Simulation summary

crystal, space group, case, method, remark, isotropic ²⁷Al hyperfine coupling a [MHz], axial ²⁷Al hyperfine coupling b (A∥ = a + 2b) [MHz]
alpha-Al2O3, R-3c, "vacancy of O, charge +1, spin 1/2, about C2 symmetry, nucleus: Al with 5 O at 1.79 to 1.96 Å, 2.94 Å from the atom with the most spin, mean of 2 alike", r²SCAN on HSE06 geometries, the isotropic part lacks core polarization, 30.2, 5.68
w-AlN, -, "As atom occupying an Al lattice site, charge +1, spin 1/2, about Cs symmetry, nucleus: Al with 4 N at 1.88 to 1.90 Å, 4.68 Å from the atom with the most spin, mean of 2 alike", DFT-HSE06, "this charge is never the stable one; rough, as it's sensitive to the k-mesh; the isotropic part lacks core polarization", 7.72, 0.33